Computed values

Formula  Space group  System  Functional  Energy of formation [eV/atom]  observed
triclinic Ca16Zr15GeO48  P-1, triclinic  -  r2SCAN0  -3.57  -
Hf2SnN MAX phase  P63/mmc  -  DFT-PBEsol  -1.15  -
cubic SiAs4Te8  F-43m, cubic  -  r2SCAN+rVV10  0.01  -
BaMgO2  R-3m  -  DFT (r2SCAN)  -2.50  -
rhombohedral Pb4Bi2Se7  R-3m, rhombohedral  -  DFT (r2SCAN)  -0.58  -
Hg4Te3Se  Pmn21  -  r2SCAN+rVV10  -0.17  -
monoclinic SrCa(O2)2  C2/m, monoclinic  -  r2SCAN+rVV10  -2.16  -
cubic BaAuGa  P213, cubic  -  DFT (r2SCAN)  -0.74  -
KZrS2  R-3m  -  r2SCAN+rVV10  -1.78  -
monoclinic BaPt2Bi2  P21/m, monoclinic  -  DFT (r2SCAN)  -0.69  -
iron metagermanate clinopyroxene  -  -  r2SCAN+U  -1.77  -
Ti4MnSb2  I4/mcm  -  DFT (r2SCAN)  -0.46  -
monoclinic BaPt2SnSb  P21/m, monoclinic  -  DFT (r2SCAN)  -0.90  -
tetragonal Hf2VTe2  I4/mmm, tetragonal  no spin  r2SCAN+rVV10  -0.58  -
trigonal Zr16In8N7F  P-3m1, trigonal  no spin  DFT (r2SCAN)  -1.19  -
tetragonal Pb4Sn11MoTe16  I4/mmm, tetragonal  -  r2SCAN+rVV10  -0.26  -
cubic NiGaAl  F-43m, cubic  -  DFT-PBEsol  -0.40  -
monoclinic Mg3ZnFe4P16O48  P2, monoclinic  -  r2SCAN+U  -2.45  -
rhombohedral VB (vanadium monoboride)  R-3m, rhombohedral  -  DFT (r2SCAN)  -0.61  VB (Cmcm): formation enthalpy -138.49 kJ/mol (298 K)
tetragonal Ta4Pd  P4/nmm, tetragonal  -  DFT (r2SCAN)  -0.16  -
cubic Ca3InO  Pm-3m, cubic  -  DFT (r2SCAN)  -1.57  -
SmAuAs2  Pnma  -  DFT (r2SCAN)  -0.87  -
hexagonal TiCrC2  P63/mmc, hexagonal  -  DFT-PBEsol  -0.51  -
cubic Ga8As7N  F-43m, cubic  -  DFT (r2SCAN)  -0.34  -
LiSc2O3  Immm  -  r2SCAN+rVV10  -3.25  -
trigonal Th2AsTe2  P-3m1, trigonal  -  r2SCAN+rVV10  -1.41  -
monoclinic K2SnS2  P21/c, monoclinic  -  r2SCAN+rVV10  -1.09  -
tetragonal TbMgSb  I4/mmm, tetragonal  -  r2SCAN+rVV10  -0.89  -
tetragonal RaAu2Bi4  P42/mnm, tetragonal  -  r2SCAN+rVV10  -0.31  -
Sc2Ni2Si  Immm  -  DFT-PBEsol  -0.75  -
orthorhombic Y2MoTe3O12  Pnma, orthorhombic  -  r2SCAN+rVV10  -2.25  -
Rb4Mg3F10  I4/mmm  -  DFT (r2SCAN)  -3.47  -